Computed values

## BaCa3Bi2Te [P212121], temperature: 300
Boltzmann equation in PET-MAD, on a structure that the potential relaxed and DFT didn't results
off-diagonal share of the lattice thermal conductivity at 300 K in an MLIP-based BTE calculation: 27 %
τ_4ph⁻¹/τ_tot⁻¹ for heat-carrying phonons at T = 300 K (machine-learned potential, Boltzmann equation): 10 %
Λ at κ_cum/κL = 0.5 (MLP-based phonon BTE, 300 K): 11.4 nm

## BaClF [P4/nmm], temperature: 300
Boltzmann equation in PET-MAD, on a structure that the potential relaxed and DFT didn't results
off-diagonal share of the lattice thermal conductivity at 300 K in an MLIP-based BTE calculation: 4 %
τ_4ph⁻¹/τ_tot⁻¹ for heat-carrying phonons at T = 300 K (machine-learned potential, Boltzmann equation): 10 %
Λ at κ_cum/κL = 0.5 (MLP-based phonon BTE, 300 K): 12.6 nm

## TlLaW2O8 [I-4], temperature: 300
Boltzmann equation in PET-MAD, on a structure that the potential relaxed and DFT didn't results
off-diagonal share of the lattice thermal conductivity at 300 K in an MLIP-based BTE calculation: 16 %
τ_4ph⁻¹/τ_tot⁻¹ for heat-carrying phonons at T = 300 K (machine-learned potential, Boltzmann equation): 10 %
Λ at κ_cum/κL = 0.5 (MLP-based phonon BTE, 300 K): 13.0 nm

## ordered Ba0.5Sr0.5As [P-62m], temperature: 300
Boltzmann equation in PET-MAD, on a structure that the potential relaxed and DFT didn't results
off-diagonal share of the lattice thermal conductivity at 300 K in an MLIP-based BTE calculation: 6 %
τ_4ph⁻¹/τ_tot⁻¹ for heat-carrying phonons at T = 300 K (machine-learned potential, Boltzmann equation): 6 %
Λ at κ_cum/κL = 0.5 (MLP-based phonon BTE, 300 K): 17.8 nm